Simulation summary

Calculations on grain boundary diffusion of P along the Σ5 (310)[001] symmetric tilt grain boundary in fcc Ir with r2SCAN (remark: this method missed its lab check) yield an activation energy for migration of the P interstitial or interstitialcy along [001] of 1.61 eV and an activation energy for migration of the P interstitial or interstitialcy along [1-30] of 1.64 eV.